Simulation summary

Formula	Space group	Case	Functional	Remark	Result
rhombohedral YCl	R$\bar{3}$m, #166	-	OFR2	-	volume 27.6 Å³ per atom
cubic HfCu$_3$Se$_4$	P$\bar{4}$3m, #215	-	PBEsol	-	volume 22.0 Å³ per atom
tetragonal Ca$_3$ZnO$_4$	I4/mmm, #139	-	MACE-MPA-0 (machine-learned potential)	-	formation energy -2.64 eV per atom
tetragonal ScAu$_2$Sn	I4/mmm, #139	-	AM05	-	formation energy -0.61 eV per atom
cubic VIr$_3$	Pm$\bar{3}$m, #221	uniaxially strained by +3% along [001], zero transverse strain	SevenNet-l3i5 (machine-learned potential)	without LO-TO splitting	highest zone-center phonon frequency 162 cm⁻¹
tetragonal MgCdPb$_2$N$_4$	I$\bar{4}$, #82	-	r2SCAN	-	lowest optical phonon at the zone centre (negative if imaginary) 95.64 cm⁻¹
YCoSi	P4/nmm	-	PET-OMat-S (machine-learned potential)	-	bulk modulus 90 GPa
cubic Nb$_3$Ru	Fm$\bar{3}$m, #225	under 10 GPa	HSE06	without LO-TO splitting	highest zone-center phonon frequency 251 cm⁻¹
cubic Cd$_6$ZrO$_8$	Fm$\bar{3}$m, #225	-	HSE06	-	computed band gap 1.58 eV
trigonal Mg$_6$Pd$_2$Zn	P$\bar{3}$m1, #164	-	PBEsol	-	elastic constant C33 124.9 GPa; elastic constant C44 23.25 GPa; Poisson's ratio (Hill average) 0.305; longitudinal speed of sound in a polycrystal 4.823 km/s; transverse speed of sound in a polycrystal 2.552 km/s; elastic Debye temperature 326.6 K
SnGe3	R-3m	-	r2SCAN+rVV10	-	volume 25.5 Å³ per atom
monoclinic Ga$_3$Al$_2$N$_4$P	Cm, #8	(010) in-plane biaxial strain of -1%	r2SCAN	-	longest distance from P to its first shell of neighbours 2.260 Å; strain normal to the (010) plane 0.538 %